We ran DFT-r2SCAN on an O atom (neighbours Ga at 1.87 Å (which has 4 O), Ga at 1.89 Å (4 O), Zn at 1.99 Å (4 O)) in amorphous Ga-Zn oxide (Ga:Zn = 2:1) (defect-free, quenched sample 8) (remark: not checked against measurements; a learned potential made the glass) and found that its initial-state O 1s binding energy relative to the average for oxygen in the defect-free film is 0.33 eV.

When an O atom (neighbours Zn at 1.91 Å (which has 4 O), Zn at 1.91 Å (4 O), In at 2.02 Å (5 O)) in amorphous oxide with a metal composition of In:Ga:Zn = 2:1:3 (undefected host, quenched structure no. 5) is calculated with DFT-r2SCAN (remark: not checked against measurements; a learned potential made the glass), the initial-state O 1s binding energy relative to the average for oxygen in the defect-free film is -0.57 eV.

When an O atom (bonded to 3 Ga; 2.85 Å from the defect) at interstitial H (charge -1; as H on metal; nearest metals Ga at 1.5 Å, Ga at 2.6 Å, Ga at 2.6 Å, In at 2.9 Å and Zn at 3.2 Å) in amorphous oxide with a metal composition of In:Ga:Zn = 1:4:1 is calculated with DFT-r2SCAN (remark: not checked against measurements; a learned potential made the glass; usually not the lowest form at this charge; includes a lasting rearrangement of the glass; without the cell's charged background, about 0.2 eV higher per unit of positive charge; with the core hole its sign may differ), the initial-state O 1s binding energy relative to the average for oxygen in the defect-free film is -0.64 eV and the initial-state O 1s core-level shift (CLS) from the same atom's binding energy in the pristine structure is 0.12 eV.

When an O atom (bonded to 4 In; to 3 In without the defect; 2.45 Å from the defect) at an O vacancy holding one H (charge +1; as H on metal; the missing O was bonded to 3 In and 1 Zn; nearest metals In at 1.9 Å, In at 2.3 Å, In at 2.3 Å, Zn at 2.7 Å and In at 3.3 Å) in a-In-Zn-O (cation ratio In:Zn = 2:1) is calculated with DFT-r2SCAN (remark: not checked against measurements; a learned potential made the glass; without the cell's charged background, about 0.2 eV higher per unit of positive charge; with the core hole its sign may differ), the initial-state O 1s binding energy relative to the average for oxygen in the defect-free film is 0.26 eV and the initial-state O 1s core-level shift (CLS) from the same atom's binding energy in the pristine structure is 0.25 eV.

When an O atom (bonded to 2 In and 1 Ga; 2.96 Å from the defect) at interstitial H (charge -1; as a hydroxyl; nearest metals Zn at 2.4 Å, In at 2.5 Å, Zn at 2.7 Å, In at 2.8 Å and In at 3.0 Å) in amorphous In-Ga-Zn oxide (In:Ga:Zn = 4:1:1) is calculated with DFT-r2SCAN (remark: not checked against measurements; a learned potential made the glass; it may ionize in a larger cell; metals trap two of the electrons, and in HSE06 such forms are almost never as stable as charge +1; without the cell's charged background, about 0.2 eV higher per unit of positive charge; with the core hole its sign may differ), the initial-state O 1s binding energy relative to the average for oxygen in the defect-free film is -0.27 eV and the initial-state O 1s core-level shift (CLS) from the same atom's binding energy in the pristine structure is 0.06 eV.

When an O atom (of a hydroxyl; neighbours Ga at 1.87 Å (which has 4 O), Ga at 2.20 Å (5 O), Ga at 2.31 Å (5 O); H at 1.008 Å; 1.01 Å from the defect) at interstitial H (charge +1; as a hydroxyl; nearest metals Ga at 2.2 Å, Ga at 2.4 Å, Ga at 2.7 Å, Ga at 2.7 Å and Ga at 2.8 Å) in a-In-Ga-O (cation ratio In:Ga = 1:2) is calculated with DFT-r2SCAN (remark: not checked against measurements; a learned potential made the glass; includes a lasting rearrangement of the glass; without the cell's charged background, about 0.2 eV higher per unit of positive charge; with the core hole its sign may differ), the initial-state O 1s binding energy relative to the average for oxygen in the defect-free film is 0.61 eV and the initial-state O 1s core-level shift (CLS) from the same atom's binding energy in the pristine structure is 0.45 eV.

When an O atom (bonded to 2 In and 1 Ga; 3.71 Å from the defect) at interstitial H (charge +1; as a hydroxyl; nearest metals In at 2.6 Å, Ga at 2.6 Å, In at 2.7 Å, In at 2.8 Å and In at 3.5 Å) in a-In-Ga-O (cation ratio In:Ga = 2:1) is calculated with DFT-r2SCAN (remark: not checked against measurements; a learned potential made the glass; without the cell's charged background, about 0.2 eV higher per unit of positive charge; with the core hole its sign may differ), the initial-state O 1s binding energy relative to the average for oxygen in the defect-free film is -0.26 eV and the initial-state O 1s core-level shift (CLS) from the same atom's binding energy in the pristine structure is 0.22 eV.

When an O atom (bonded to 2 Ga and 1 Zn; 3.81 Å from the defect) at an O vacancy (charge +2; the missing O was bonded to 4 Zn; nearest metals Zn at 2.4 Å, Zn at 2.8 Å, Zn at 3.0 Å, Zn at 3.1 Å and Ga at 3.6 Å) in amorphous oxide with a metal composition of In:Ga:Zn = 1:3:6 is calculated with DFT-r2SCAN (remark: not checked against measurements; a learned potential made the glass; includes a lasting rearrangement of the glass; without the cell's charged background, about 0.2 eV higher per unit of positive charge; with the core hole its sign may differ), the initial-state O 1s binding energy relative to the average for oxygen in the defect-free film is 0.44 eV and the initial-state O 1s core-level shift (CLS) from the same atom's binding energy in the pristine structure is 0.02 eV.

When an O atom (bonded to 1 In and 2 Ga; to 2 Ga and 1 Zn without the defect; 2.04 Å from the defect) at an O vacancy (charge +2; the missing O was bonded to 2 Ga and 2 Zn; nearest metals Ga at 2.1 Å, Zn at 2.2 Å, Zn at 2.3 Å, Ga at 2.4 Å and In at 3.4 Å) in amorphous InGaZnO4 (cooled at 3 K/ps) is calculated with DFT-r2SCAN (remark: not checked against measurements; a learned potential made the glass; without the cell's charged background, about 0.2 eV higher per unit of positive charge; with the core hole its sign may differ), the initial-state O 1s binding energy relative to the average for oxygen in the defect-free film is 0.01 eV and the initial-state O 1s core-level shift (CLS) from the same atom's binding energy in the pristine structure is 0.32 eV.

We ran DFT-r2SCAN on an O atom (neighbours Ga at 1.84 Å (which has 4 O), In at 2.11 Å (6 O), In at 2.14 Å (5 O); 2.73 Å from the defect) at an O vacancy (charge 0; the missing O was bonded to 1 In and 2 Ga; nearest metals In at 1.7 Å, Ga at 1.8 Å, Ga at 2.6 Å, Ga at 3.1 Å and In at 3.8 Å) in amorphous oxide with a metal composition of In:Ga:Zn = 3:2:1 (remark: not checked against measurements; a learned potential made the glass; with the core hole its sign may differ) and found that its initial-state O 1s binding energy relative to the average for oxygen in the defect-free film is 0.11 eV and its initial-state O 1s core-level shift (CLS) from the same atom's binding energy in the pristine structure is 0.55 eV.

We ran DFT-r2SCAN on an O atom (bonded to 1 Ga and 3 Zn; 2.90 Å from the defect) at an O vacancy (charge +2; the missing O was bonded to 1 Ga and 3 Zn; nearest metals Zn at 2.5 Å, Zn at 2.7 Å, Zn at 2.8 Å, Zn at 2.9 Å and Ga at 3.0 Å) in a-Ga-Zn-O (cation ratio Ga:Zn = 1:2) (remark: not checked against measurements; a learned potential made the glass; includes a lasting rearrangement of the glass; without the cell's charged background, about 0.2 eV higher per unit of positive charge; with the core hole its sign may differ) and found that its initial-state O 1s binding energy relative to the average for oxygen in the defect-free film is 0.09 eV and its initial-state O 1s core-level shift (CLS) from the same atom's binding energy in the pristine structure is -0.05 eV.

We ran DFT-r2SCAN on an O atom (neighbours Zn at 1.92 Å (which has 3 O), Zn at 1.92 Å (5 O), Zn at 1.95 Å (4 O), Zn at 1.96 Å (3 O); 2.53 Å from the defect) at an O vacancy holding one H (charge -1; as H on metal; the missing O was bonded to 4 Zn; nearest metals Zn at 1.6 Å, Zn at 1.7 Å, Zn at 1.7 Å, Zn at 2.2 Å and Zn at 3.5 Å) in a-Ga-Zn-O (cation ratio Ga:Zn = 1:5) (remark: not checked against measurements; a learned potential made the glass; metals trap two of the electrons, and in HSE06 such forms are almost never as stable as charge +1; without the cell's charged background, about 0.2 eV higher per unit of positive charge; with the core hole its sign may differ) and found that its initial-state O 1s binding energy relative to the average for oxygen in the defect-free film is -0.44 eV and its initial-state O 1s core-level shift (CLS) from the same atom's binding energy in the pristine structure is -0.84 eV.

We ran DFT-r2SCAN on an O atom (bonded to 4 In; 2.83 Å from the defect) at interstitial H (charge -1; as H on metal; nearest metals In at 1.9 Å, In at 2.0 Å, Zn at 2.7 Å, In at 2.9 Å and In at 3.5 Å) in amorphous In-Zn oxide (In:Zn = 5:1) (remark: not checked against measurements; a learned potential made the glass; usually not the lowest form at this charge; includes a lasting rearrangement of the glass; without the cell's charged background, about 0.2 eV higher per unit of positive charge; with the core hole its sign may differ) and found that its initial-state O 1s binding energy relative to the average for oxygen in the defect-free film is 0.25 eV and its initial-state O 1s core-level shift (CLS) from the same atom's binding energy in the pristine structure is 0.06 eV.

We ran DFT-r2SCAN on an O atom (bonded to 1 In, 1 Ga and 2 Zn; 2.97 Å from the defect) at an O vacancy holding two H (charge 0; as two H on metals; the missing O was bonded to 2 In and 1 Zn; nearest metals Zn at 2.0 Å, In at 2.1 Å, Zn at 2.9 Å, In at 3.1 Å and Zn at 3.4 Å) in amorphous oxide with a metal composition of In:Ga:Zn = 2:1:2 (remark: not checked against measurements; a learned potential made the glass; includes a lasting rearrangement of the glass; with the core hole its sign may differ) and found that its initial-state O 1s binding energy relative to the average for oxygen in the defect-free film is 0.10 eV and its initial-state O 1s core-level shift (CLS) from the same atom's binding energy in the pristine structure is -0.31 eV.

We ran DFT-r2SCAN on an O atom (bonded to 2 In and 1 Ga; 1.99 Å from the defect) at interstitial H (charge -1; as a hydroxyl; nearest metals Ga at 2.3 Å, In at 2.6 Å, In at 2.8 Å, Ga at 3.0 Å and In at 3.3 Å) in a-In-Ga-O (cation ratio In:Ga = 3:1) (remark: not checked against measurements; a learned potential made the glass; the structure isn't a minimum in HSE06; it may ionize in a larger cell; metals trap two of the electrons, and in HSE06 such forms are almost never as stable as charge +1; includes a lasting rearrangement of the glass; without the cell's charged background, about 0.2 eV higher per unit of positive charge; with the core hole its sign may differ) and found that its initial-state O 1s binding energy relative to the average for oxygen in the defect-free film is 0.12 eV and its initial-state O 1s core-level shift (CLS) from the same atom's binding energy in the pristine structure is 0.44 eV.

We ran DFT-r2SCAN on an O atom (bonded to 1 In and 2 Ga; 3.68 Å from the defect) at interstitial H (charge -1; as a hydroxyl; nearest metals Ga at 2.3 Å, Ga at 2.6 Å, In at 2.7 Å, Ga at 2.8 Å and Ga at 3.1 Å) in amorphous In-Ga oxide (In:Ga = 1:5) (remark: not checked against measurements; a learned potential made the glass; metals trap two of the electrons, and in HSE06 such forms are almost never as stable as charge +1; without the cell's charged background, about 0.2 eV higher per unit of positive charge; with the core hole its sign may differ) and found that its initial-state O 1s binding energy relative to the average for oxygen in the defect-free film is 0.50 eV and its initial-state O 1s core-level shift (CLS) from the same atom's binding energy in the pristine structure is 0.24 eV.